DFT results

[PET-OMat-S (machine-learned potential)] ErPdAs2 (#129) (remark: not the ground state): second-order elastic constant C44 = 50.61 GPa, ν (Hill average) = 0.307, polycrystalline longitudinal sound velocity = 4.016 km/s, transverse wave speed c_T in a polycrystalline solid = 2.120 km/s, Debye temperature (elastic) = 262.6 K